## Fr₂MgTe₂ (Ibam, No. 72)
HSE06 results
calculated band gap E_g: 2.68 eV

## BaYAuSe₂S (Cmcm, No. 63)
r²SCAN+rVV10 results
E_form: -1.80 eV per atom

## TbDy(PO₄)₂ (I4̄m2, No. 119)
r2SCAN results
E_form: -3.32 eV per atom

## Rh₄Ga₃Sn (I4/mmm, No. 139)
r2SCAN results
real relative permittivity (n² − k²) at 633 nm: 2.7
imaginary part of the dielectric constant at a wavelength of 633 nm: 16

## LiBi₂PtO₆ (P2₁/c, No. 14)
HSE06 results
maximum absolute local magnetic moment on O (atomic-sphere integration): 0.21 Bohr magnetons
maximum absolute local magnetic moment on Pt (atomic-sphere integration): 0.15 Bohr magnetons

## Fe₃NiAl₄ (P4/mmm, No. 123)
r2SCAN results
ε_2 at 3 eV excluding the intraband (Drude) term: 15
ε_2 at 5 eV excluding the intraband (Drude) term: 11

## CsKFeCl₄ (P2₁, No. 4)
r²SCAN+U+rVV10 results
Cs 5p electron count per atom (filled states): 6.0
mean energy of the filled cesium 5p states measured from the valence band edge: -7.43 eV
K 3p electron count per atom (filled states): 6.0
mean energy of the filled potassium 3p states measured from the valence band edge: -12.81 eV
Fe 3d electron count per atom (filled states): 6.2
mean energy of the filled iron 3d states measured from the valence band edge: -3.69 eV

## Zr₆C₄As (Cmcm, No. 63)
r2SCAN results
reflectivity at 450 nm: 43 %
reflectivity at 550 nm: 43 %
reflectivity at 633 nm: 44 %
reflectivity at 650 nm: 45 %

## Ni2ZnAs (P21/c)
r2SCAN results
CIE L*: 76
a*: 2
b* (CIELAB color): 2
colour coordinate C* (CIELAB): 3

## ZrZn₂Ga₃ (Cmmm, No. 65)
r2SCAN results
Zr 4d contribution to N(E_F) in states per eV per Zr atom: 0.61
Zn 3d contribution to N(E_F) in states per eV per Zn atom: 0.010
Ga 4s contribution to N(E_F) in states per eV per Ga atom: 0.032
Ga 4p contribution to N(E_F) in states per eV per Ga atom: 0.17

## FePd₅Cu₂ (Fmm2, No. 42)
r2SCAN results
mean Bader basin volume V_Bader of Fe: 10.8 Å^3
mean Bader basin volume V_Bader of Pd: 15.6 Å^3
mean Bader basin volume V_Bader of Cu: 11.4 Å^3

## NH₃SO₃ (Pbca, No. 61)
r²SCAN+rVV10 shifted to the HSE06 gap results
n_a(589 nm): 1.61
b-axis refractive index at 589 nm: 1.61
refractive index n_c at 589 nm: 1.62
experimental value: refractive index = 1.553 (298 K)